vdW-DF gives ordered Cd0.25Hg0.25Zn0.5Se0.125S0.875 (space group #6) (remark: doubtful: it includes the strain energy of another functional's geometry) an energy of mixing from CdHgZn2S4 and CdHgZn2Se4 in the R3m structure of 0.153 meV/atom.